Computed values

| formula | case | theory | remark | result |
|---|---|---|---|---|
| *Ru(CH2CHCH2)2 + *O → *Ru(CH2CHCH2)(CH2CCH2) + *OH on Ru(0001) | - | harmonic transition-state theory on rev-vdW-DF2 | this method missed its lab check on barriers; the barrier may be far too high, as the path may not begin at the reactant's lowest pose | log10 k_fwd (s⁻¹ per site, unit coverages) at 200 °C -5.5; log10 k_fwd (s⁻¹ per site, unit coverages) at 300 °C -2.1; log10 k_fwd (s⁻¹ per site, unit coverages) at 400 °C 0.2; log10 kb (s⁻¹ per site, unit coverages) at 300 °C 0.1 |
| amorphous Si3N4 film surface with NH2 and NH site densities of 4.3 and 4.3 nm⁻², respectively | reaction N-H* + MoOF4 → N-MoF4(OH)*, 1.16 nm² cell | optB88-vdW//r2SCAN+rVV10 | r2SCAN+rVV10 missed its lab check on barriers; a higher saddle may lie on the way; an electron probably moves on adsorption; its edge-sharing tetrahedra may be unusually reactive; one patch of a glass that a learned potential made; the saddle may be that of another motion; the slab has a lower form | barrier height measured from the adsorbed state 1.24 eV |
| gaseous SiMe3I | name: iodotrimethylsilane | ωB97M-V//ωB97X-D3(BJ) | not checked against measurements; the ion is at best metastable; a dipole-bound anion wouldn't show in this basis | AEA to a weakly bound anionic complex of fragments -0.23 eV |
| gas-phase silylation Rh(EtCp)(CO)2 + SiH4 → Rh(SiH3)(CO)2 + EtCpH | EtCpH: 1-ethylcyclopentadiene | ωB97M-V//ωB97X-D3(BJ) | - | transmission coefficient κ (Eckart tunneling, highest TS, 100 °C) 1.8; transmission coefficient κ (Eckart tunneling, highest TS, 200 °C) 1.4; transmission coefficient κ (Eckart tunneling, highest TS, 300 °C) 1.3; transmission coefficient κ (Eckart tunneling, highest TS, 400 °C) 1.2 |
| low-density a-InGaZnO4 model with ρ = 5.53 g·cm⁻³ | In atom (bonded to 5 O; 3.29 Å from the defect) at an O vacancy (charge +2; the missing O was bonded to 2 Ga and 3 Zn; nearest metals Zn at 2.1 Å, Ga at 2.2 Å, Zn at 2.4 Å, Zn at 2.4 Å and Ga at 2.8 Å) | LAK on r2SCAN geometries | such values missed their lab check, which had only other elements; a learned potential made the glass; includes a lasting rearrangement of the glass | C_Q(¹¹⁵In) 183 MHz |
| sinoite (Si2N2O) | N-site C adjacent to the O vacancy, charge +2, spin 1/2, about C1 symmetry, nucleus: Si with 1 O at 1.61 Å, 2 N at 1.70 to 1.75 Å and 1 C at 1.80 Å, 1.8 Å from the atom with the most spin | PBEsol on HSE06 geometries | - | spin-up minus spin-down electron count in the atom's Voronoi cell 0.016 electrons |
| CH2CN adsorbed on Si-terminated IrSi(011) (axes b < a < c) | - | r2SCAN+rVV10//rev-vdW-DF2 | the same calculation in rev-vdW-DF2 missed its lab check | E_form (ref. CH4(g), NH3(g), H2(g)) 2.77 eV |
| amorphous In-Ga-Zn-O (In:Ga:Zn = 2:1:1) | O atom (neighbours Zn at 1.92 Å (which has 4 O), In at 2.03 Å (6 O), In at 2.13 Å (6 O); 3.4 Å from the defect) at an O vacancy (charge 0; the missing O was bonded to 2 In and 2 Zn; nearest metals In at 1.3 Å, In at 1.8 Å, Zn at 2.3 Å, Zn at 2.7 Å and Ga at 3.5 Å), 1 eV broadening, energy scale calibrated to ZnO's measured peak | r2SCAN with half a core hole | such values missed their lab check; a learned potential made the glass; includes a lasting rearrangement of the glass | rising-edge energy at 0.25 Mb in the O K-edge absorption spectrum 531.34 eV; centroid energy of the O K-edge absorption spectrum between 528 and 548 eV 538.59 eV; O K-edge XAS peak position (1st of 3 peaks) 533.4 eV; energy of the 2nd of 3 peaks in the O K-edge XANES 539.2 eV; energy of the 3rd of 3 absorption maxima at the oxygen K edge 544.6 eV |
| hydroxylated α-Al2O3(0001) surface with 15.3 bridging OH groups per nm² | band of the bend of OH bonded to two Al (the 3rd highest in wavenumber of 5 such; 4 modes per cell) at the reacting site after the step O-H* + MoCl5 → O-MoCl4* + HCl, 1.4 nm² cell | rev-vdW-DF2 | such values missed their lab check in r2SCAN+rVV10; the product may have lower forms | intensity-weighted harmonic frequency ΣI_iω_i/ΣI_i 869 cm^-1 |
| SiMe3(NEt2) adsorbed on amorphous SiO2 with 4.1 Si-CH3 per nm² | coverage 0.69 per nm², intact | r2SCAN+rVV10 | one small patch, and a learned potential made the glass | Q_Bader(adsorbate), net 0.02 e; vacuum-level change caused by the adsorbate 0.08 eV |
| clean Au(111) | ordered monolayer of the thiol C2H6S (R-SH → RS* + ½ H2, R = ethyl) | rev-vdW-DF2 | not checked against measurements; without the metal adatoms that real thiolates bind; without the herringbone reconstruction; a small difference, which magnifies errors | ΔE_rxn per additional molecule for a coverage change from 3.92 to 4.58 nm⁻² (exothermic if negative) -0.8 eV; ΔE_rxn per additional molecule for a coverage change from 4.58 to 5.49 nm⁻² (exothermic if negative) 0.2 eV |
| CCHCHCCHC(C)O adsorbed on Rh(211) | - | RPBE//rev-vdW-DF2 | the same calculation in rev-vdW-DF2 missed its lab check | E_form (ref. CH4(g), H2O(g), H2(g)) 10.36 eV |
| the aqueous cleavage of the Si-C bond of SiF3-CH3 (a cluster model of a low-k organosilicate) by HF2⁻ | 4 further explicit waters, etchant at 1 mol/L, associative path | ωB97M-V/SMD//B3LYP-D4 | this method missed its lab check | relative electronic energy of the product complex (separated reactants set to zero) -186.1 kJ/mol |
| polar orthorhombic Hf0.5Zr0.5O2 (Pca2₁) with N on 3.12% of anion sites, charge-compensated by vacancies on 1.56% of O sites | stress-free, one quasi-random Hf16Zr16O61N2 cell | LDA | not checked against measurements | lattice constant a 5.194 Å; b-axis length 4.999 Å; cell length c 5.033 Å |
| MeSH adsorbed on bare Mo(110) | coverage 0.89 per nm², reacted: split into CH3S (on Mo) and H (on Mo), 1 S-H bond opened | r2SCAN+rVV10 | this method missed its lab check; other products may be lower | reactive adsorption energy from the gas (negative if exothermic) -3.54 eV |
| the reaction SiH2(CH3)2* → SiH2CH3* + CH3* on Co(0001) | - | rev-vdW-DF2 | not checked against measurements | ΔE of reaction with adsorbates at infinite separation -1.55 eV |
| single Hf atom on free-standing monolayer 1H-MoS2 with one S of the top layer substituted by O | - | HSE06+rVV10 on r2SCAN+rVV10 geometries | not checked against measurements; from below, a trap on the path costs more to leave; assumes that the spin changes freely | permeation barrier through the sheet from the upper side, relative to the adsorption site where the atom lands 2.19 eV; penetration barrier from below, relative to the landing site 0.21 eV |
| SiF2N(CH3)2(ads) → N(CH3)2(ads) + SiF2(ads) on hexagonal MoSi2(10-11) (Si termination) | - | harmonic transition-state theory on optB88-vdW//rev-vdW-DF2 | the same calculation in rev-vdW-DF2 missed its lab check on barriers | log10 kf(200 °C) in s⁻¹ 6.3; log10 kf(300 °C) in s⁻¹ 7.5; log10 kf(400 °C) in s⁻¹ 8.4; log10 kb (s⁻¹ per site, unit coverages) at 300 °C 7.3 |
| bilayer of MoSSe (Se-Mo-S from the bottom) on MoSe2 sliding from AbA BcB to AbA CaC stacking | sites lettered from the bottom, anions in capitals, strained to a common lattice | LDA | not checked against measurements; the LDA lacks long-range dispersion | interlayer binding energy (BE) for the stacking sequence AbA CaC 12.76 meV Å⁻² |
| ferroelectric orthorhombic HfO2 | Hf-site Na | HSE06 | the host's gap may be too narrow | charge-state transition level (-1/-3) referenced to the VBM 1.52 eV; charge-state transition level (-1/-3) under the CBM 4.56 eV |
| the reaction Ir(EtCp)(chd)* → Ir(cyclo[CH2CHCHCHCHCH])(EtCp)* + H* on Ir(111) | chd: 1,3-cyclohexadiene | RPBE//rev-vdW-DF2 | - | apparent activation energy relative to the gas-phase reactant 0.61 eV |
| isolated neutral B–K atom pair | lowest electronic state found, head-on collision, by centre-of-mass energy | scalar-relativistic MP2 | not checked against measurements | minimum internuclear distance at a collision energy of 1 eV 1.895 Å; minimum internuclear distance at a collision energy of 3 eV 1.646 Å; minimum internuclear distance at a collision energy of 10 eV 1.271 Å; minimum internuclear distance at a collision energy of 30 eV 0.994 Å; minimum internuclear distance at a collision energy of 100 eV 0.733 Å; minimum internuclear distance at a collision energy of 300 eV 0.4904 Å |
| gaseous MoF4(NH2) | name: amidotetrafluoromolybdenum | ωB97M-V//ωB97X-D3(BJ) | - | Mo 4d weight in the hole orbital created by vertical ionization 68 %; F 2p weight in the hole orbital created by vertical ionization 24 %; contribution from outside the free atoms' occupied shells to the orbital emptied by vertical ionisation 5 %; r_rms (ionized orbital, vertical ionization) 1.3 Å |
| Si-I | substitutional Ge atom adjacent to Fe at an interstitial site, charge +1, spin 3/2, about Cs symmetry, nucleus: Si with 4 Si at 2.33 to 2.39 Å and 1 Fe at 2.47 Å, 2.47 Å from the atom with the most spin | r2SCAN on HSE06 geometries | - | spin-up minus spin-down electron count in the atom's Voronoi cell 0.026 electrons |